Computed values

tetragonal potassium acid fluoride(100) surface, outermost layer a half-occupied layer of KH, subsurface F by r2SCAN → average surface stress (f_xx + f_yy)/2 (positive in tension) -0.1 N/m
indium gallium zinc oxide (InGaZnO4) (P2/m), zinc-site aluminum adjacent to oxygen-site fluorine, ordered alloy structure by HSE06 → net magnetic moment of the defect with charge +2 0 Bohr magnetons